C$_6$H$_6$O$_2$S (P2$_1$/c)
functional: r²SCAN+rVV10
C$_{11}$: 20.1 GPa
C$_{12}$: 13.9 GPa
C$_{13}$: 8.6 GPa
C$_{22}$: 18.2 GPa
C$_{23}$: 7.1 GPa
C$_{33}$: 29.9 GPa

C8H16HgN6S2 (C2/c)
functional: r²SCAN+rVV10
N–H nearest-neighbor distance: 1.02 angstrom
C–H nearest-neighbor distance: 1.09 angstrom
C–N nearest-neighbor distance: 1.16 angstrom
C–S nearest-neighbor distance: 1.72 angstrom
Hg–C nearest-neighbor distance: 2.06 angstrom